HNEt2 adsorbed on bare Ru(0001), not dissociated, surface concentration 0.99E14 cm-2 by r²SCAN+rVV10 → shortest bond from adsorbate N to surface Ru 2.24 Å, maximum change in C–N bond length upon adsorption 0.033 Å, maximum change in C–H bond length upon adsorption -0.012 Å
hydroxylated wurtzite ZnO(0001), with 5.6 bridging OH per nm², after replacing 0.9 OH per nm² by Br, 1.08 nm² cell by r²SCAN+rVV10 (remark: a rebuilt layer, which a real surface needn't reach; from a provisional projection; the polar slab has an unscreened field) → ⟨ICOHP⟩ of Br–Zn bonds, added Br bound to 2 Zn -1.15 eV, ICOBI_avg (Br–Zn) for added Br with 2 Br–Zn bonds 0.21
gas-phase dissociative electron attachment e⁻ + BMe(OH) → B(OH) + CH3⁻ by B2GP-PLYP-D3(BJ)//ωB97X-D3(BJ) (remark: not checked against measurements) → 0 K thermochemical limit for the reaction 2.45 eV
AlN(0001), with NH2 on three in four of the top Al atoms and NH3 on the rest, etch step *Al + *NH2 + HCl(g) + H2O(g) → *Al-Cl + H2O(g) + NH3(g) (HCl turning NH2 into NH3, with H2O as the proton's relay), 1.00 nm² cell by ωB97M-V//r²SCAN+rVV10 (remark: not checked against measurements; the polar slab has an unscreened field) → total adsorption energy of both molecules before reaction, negative if bound -0.76 eV, overall reaction energy, separated reactants to separated products -1.13 eV, energy of reaction from the isolated reactants to the adsorbed products, without desorption -1.77 eV, energy change on desorption of both gaseous products 0.63 eV
the reaction CCN* → CN* + C* on Al-terminated Al3Ta(110) by r²SCAN+rVV10//rev-vdW-DF2 (remark: the same calculation in rev-vdW-DF2 missed its lab check; the saddle has no imaginary mode on a rigid slab; the barrier may be too low, as DFT didn't follow the whole path) → activation energy from the adsorbed reactant 2.15 eV
gaseous RhMe, name: methylrhodium by ωB97M-V//ωB97X-D3(BJ) → Rh 5s component of the MO hosting the attached electron after geometry relaxation of the anion 69 %, Rh 4d component of the MO hosting the attached electron after geometry relaxation of the anion 25 %, rms radius of the anion orbital holding the extra electron after geometry relaxation 2.2 Å
a-Si3N4 slab terminated by NH2 (4.3 nm⁻²) and NH (4.3 nm⁻²), reaction N-H* + CoCp(CO)2 → N-Co(CO)2* + CpH (CoCp(CO)2 = dicarbonyl(cyclopentadienyl)cobalt), 1.16 nm² supercell by HSE06-D3(BJ)//r²SCAN+rVV10 (remark: not checked against measurements; its edge-sharing tetrahedra may be unusually reactive; one patch of a glass that a learned potential made; the slab has a lower form) → energy of the adsorbed products relative to the separated reactants 0.27 eV, overall reaction energy, separated reactants to separated products 0.80 eV, gaseous product desorption energy 0.53 eV
Ni2Si in Pnma, No. 62, substitutional Pt impurity at the Si site by r²SCAN + defect scattering theory (remark: not checked against measurements) → Tr(Δρ_0)/(3c) (c → 0) 23.3 μΩ cm per at.%, a-axis residual resistivity per atomic percent in the dilute limit 22.5 μΩ cm per at.%, residual resistivity increase per at.% of defects along [010], dilute limit 22.4 μΩ cm per at.%, specific residual resistivity along the c axis (dilute limit) 25.0 μΩ cm per at.%
clean TiN(100) surface, bis(ethylcyclopentadienyl)ruthenium adsorbed on a full inhibitor layer of pyridine (bound by pyridine → C5H4N* + ½ H2; 4.5 per nm²), less one molecule per cell,, 1.78 nm² supercell by transition-state theory on optB88-vdW//r²SCAN+rVV10 (remark: not checked against measurements; its electronic state is in doubt; with estimated vibrations) → activation energy for molecular desorption from the Arrhenius equation at 250 °C 0.71 eV, base-10 logarithm of the rate constant for desorption of the intact molecule in s⁻¹ at 150 °C 9.8, base-10 logarithm of the rate constant for desorption of the intact molecule in s⁻¹ at 250 °C 11.4, base-10 logarithm of the rate constant for desorption of the intact molecule in s⁻¹ at 350 °C 12.5
GaAs, vacancy–N complex (v_As–N_As), ground-state configuration in each charge state by DD-r²SCAN → lowest of the three principal elastic dipole components, charge +1, Fermi level pinned to the VBM (positive = lattice dilation) -24.9 eV, intermediate principal double-force moment of the defect (elastic dipole, positive = expansive), charge +1, Fermi level at the top of the valence band -14.9 eV, maximum principal elastic dipole, charge +1, E_F − E_VBM = 0 (positive for expansion) -9.7 eV
an O vacancy in amorphous In-Ga-Zn oxide (In:Ga:Zn = 5:1:6) by HISS (remark: a learned potential made the glass; not checked against measurements) → std. dev. over samples of the long-range hopping barrier from the deepest site, charge +2 0.17 eV
a-In–Ga–Zn–O with cation ratio In:Ga:Zn = 1:4:1, O atom (bonded to 2 Ga and 1 Zn; 3.05 Å from the defect) at interstitial H (charge -1; as a hydroxyl; nearest metals Ga at 2.4 Å, Ga at 2.5 Å, Ga at 2.9 Å, In at 3.1 Å and Ga at 3.3 Å) by HSE06 on r²SCAN geometries (remark: such values missed their lab check; a learned potential made the glass; metals trap two of the electrons, and in HSE06 such forms are almost never as stable as charge +1) → ¹⁷O quadrupolar coupling constant C_Q 6.14 MHz